Calculations on the formation of Al(CH3CH(CH2)CH3)3Cl* and RhCl2* from Al(CH3CH(CH2)CH3)3* and RhCl3* on the Al/Rh termination of RhAl(110) with optB88-vdW//rev-vdW-DF2 (remark: this method puts whole depositions too far uphill) yield a reaction energy (each species adsorbed separately) of -0.67 eV.